First-principles data

Task: estimate the HSE06 ΔSCF on r²SCAN+rVV10 geometries result for an O atom (in C2H6InO3; bonded to C, O and In) of the adsorbed product of the step O-InMe2* + O3 → O-InMe(OOOMe)* (earlier: InMe3 binds at O-H and loses Me as CH4) on SiO2(101) (α-cristobalite, single SiOH: 4.9 nm⁻²) (areal coverage of 0.61 per square nanometer) (remark: its lab check passed, but had no case like this; the product may have lower forms).
Answer: O 1s core-level binding energy (CLBE, from the surface's pre-adsorption vacuum level, aligned to one measured peak) 539.59 eV and O 1s CLS relative to the substrate component 1.64 eV

Task: estimate the r²SCAN ΔSCF on r²SCAN+rVV10 geometries result for an O atom (in Cl3MoO; bonded to Mo) of the adsorbed product of the step MoOCl4 → MoOCl3* + Cl* on pristine Al(111) (areal coverage of 0.91 per square nanometer) (remark: its lab check passed, but had no case like this; the product may have lower forms).
Answer: O 1s core-level binding energy (CLBE, Fermi-level reference, aligned to one measured peak) 529.98 eV

Q: What does HSE06 ΔSCF on r²SCAN+rVV10 geometries give for a surface O atom (bonded to H and 2 Al, and to Ti of the adsorbate; donating 2 H bonds to O; level with the adsorbate-free surface's top heavy atom; O-Al 1.86 to 2.02 Å, O-adsorbate Ti 2.20 Å) beside the adsorbed product of the step O-H* + TiCl4 → O-TiCl3* + HCl on surface-hydroxylated (0001) α-Al2O3 (areal density of bridging OH = 15.3 nm⁻²) (areal coverage of 0.73 per square nanometer) (remark: its lab check passed, but had no case like this; the product may have lower forms)?
A: The O 1s core-level binding energy (CLBE, from the surface's pre-adsorption vacuum level, aligned to one measured peak) is 535.81 eV and the O 1s CLS relative to the substrate component is 1.66 eV.

Task: estimate the PBEsol ΔSCF on r²SCAN+rVV10 geometries result for a surface O atom (bonded to Hf, and to C of the adsorbate; level with the adsorbate-free surface's top heavy atom) beside intact adsorbed acetylacetone (enol) on hydroxylated m-HfO2(-111) slab with 2.3 singly coordinated and 2.3 bridge-bonded OH groups per nm² of surface (areal coverage of 0.76 per square nanometer) (remark: its lab check passed, but had no case like this; at best metastable, as a reacted form is lower; a bond of the surface opens).
Answer: O 1s core-level binding energy (CLBE, from the surface's pre-adsorption vacuum level, aligned to one measured peak) 535.93 eV and O 1s CLS relative to the substrate component 0.58 eV

Q: What does HSE06 ΔSCF on r²SCAN+rVV10 geometries give for an O atom (in O3Ru; bonded to Ru, and to Si of the surface) of reacted RuO4 (split into O2Ru (on Si) and 2 × O (on Si)) on H-covered Si(100)-p(2×1) with all dimers doubly occupied (one H per dimer Si) (areal coverage of 0.85 per square nanometer) (remark: its lab check passed, but had no case like this; other products may be lower)?
A: The O 1s core-level binding energy (CLBE, from the surface's pre-adsorption vacuum level, aligned to one measured peak) is 534.31 eV.